DFT results

compound  space group  method  result
C4H3BrO4  P-1  r2SCAN+rVV10  electrons per atom (filled shells, Br 4p) 4.9; band centre from the valence band top (filled shells, Br 4p) -1.51 eV
BaBiO3  Imma  r2SCAN  electrons per atom (filled shells, Ba 5p) 5.9; band centre from the Fermi level (filled shells, Ba 5p) -12.34 eV; electrons per atom (filled shells, Bi 6s) 1.4; band centre from the Fermi level (filled shells, Bi 6s) -9.06 eV; electrons per atom (filled shells, Bi 6p) 1.2; band centre from the Fermi level (filled shells, Bi 6p) -5.07 eV
TiTa2Ge2  P4/mbm  r2SCAN  electrons per atom (filled shells, Ge 4p) 3.0; band centre from the Fermi level (filled shells, Ge 4p) -4.38 eV
Ga5Ru6Sb  Immm  r2SCAN  electrons per atom (filled shells, Ru 4d) 7.5; band centre from the Fermi level (filled shells, Ru 4d) -2.11 eV; electrons per atom (filled shells, Ga 4s) 1.0; band centre from the Fermi level (filled shells, Ga 4s) -7.48 eV; electrons per atom (filled shells, Ga 4p) 2.0; band centre from the Fermi level (filled shells, Ga 4p) -4.04 eV
C3H5NO3  P21/c  r2SCAN+rVV10  electrons per atom (filled shells, C 2p) 2.2; band centre from the valence band top (filled shells, C 2p) -5.33 eV; electrons per atom (filled shells, H 1s) 0.6; band centre from the valence band top (filled shells, H 1s) -5.86 eV; electrons per atom (filled shells, O 2p) 4.7; band centre from the valence band top (filled shells, O 2p) -3.14 eV
Al9Ir2Y3  Immm  r2SCAN  electrons per atom (filled shells, Y 4d) 2.2; band centre from the Fermi level (filled shells, Y 4d) -2.42 eV; electrons per atom (filled shells, Ir 5d) 8.2; band centre from the Fermi level (filled shells, Ir 5d) -3.18 eV; electrons per atom (filled shells, Al 3p) 2.2; band centre from the Fermi level (filled shells, Al 3p) -3.39 eV
Sc2IrAl3  P63/mmc  r2SCAN  electrons per atom (filled shells, Sc 3d) 1.8; band centre from the Fermi level (filled shells, Sc 3d) -1.91 eV; electrons per atom (filled shells, Ir 5d) 8.1; band centre from the Fermi level (filled shells, Ir 5d) -3.19 eV; electrons per atom (filled shells, Al 3p) 2.5; band centre from the Fermi level (filled shells, Al 3p) -3.42 eV
AgAuCuGa  F-43m  r2SCAN  electrons per atom (filled shells, Ga 4s) 1.4; band centre from the Fermi level (filled shells, Ga 4s) -7.09 eV; electrons per atom (filled shells, Ga 4p) 2.7; band centre from the Fermi level (filled shells, Ga 4p) -3.94 eV
Co2In4MgZr4  P2/m  r2SCAN  electrons per atom (filled shells, Zr 4d) 3.2; band centre from the Fermi level (filled shells, Zr 4d) -2.01 eV; electrons per atom (filled shells, Co 3d) 7.8; band centre from the Fermi level (filled shells, Co 3d) -2.21 eV; electrons per atom (filled shells, In 5s) 1.2; band centre from the Fermi level (filled shells, In 5s) -5.88 eV
N2PU2  P-3m1  r2SCAN  electrons per atom (filled shells, N 2p) 3.6; band centre from the Fermi level (filled shells, N 2p) -3.74 eV
Mn3Sc3Se8  R-3m  r2SCAN  electrons per atom (filled shells, Mn 3d) 5.3; band centre from the valence band top (filled shells, Mn 3d) -3.04 eV; electrons per atom (filled shells, Sc 3d) 1.6; electrons per atom (filled shells, Se 4p) 4.9; band centre from the valence band top (filled shells, Se 4p) -2.48 eV
Nb3P  I-4  r2SCAN  electrons per atom (filled shells, Nb 4d) 4.3; band centre from the Fermi level (filled shells, Nb 4d) -2.30 eV; electrons per atom (filled shells, P 3p) 3.5; band centre from the Fermi level (filled shells, P 3p) -4.93 eV